{"formula": "MgZnCdSnSe₄", "sg": "I-4, No. 82", "xc": "DFT-LDA", "remark": "without LO-TO splitting", "highest Γ-point phonon frequency [cm^-1]": 274}
{"formula": "lutetium scandium oxide LuScO₂", "sg": "R-3m, No. 166", "xc": "SevenNet-l3i5 (machine-learned potential)", "GH [GPa]": 43.18, "E_VRH [GPa]": 112.9, "elastic stiffness constant C11 [GPa]": 170.4, "elastic stiffness constant C12 [GPa]": 71.09, "elastic stiffness constant C13 [GPa]": 64.98, "elastic stiffness constant C33 [GPa]": 142.1}
{"formula": "BaMgPH", "sg": "P6₃mc, No. 186", "xc": "HSE06 hybrid DFT", "calculated minimum direct energy gap [eV]": 2.359}
{"formula": "Zr₂N₂Te", "sg": "P6₃/mmc, No. 194", "case": "P = 15 GPa", "xc": "WC", "calculated energy gap [eV]": 0.00}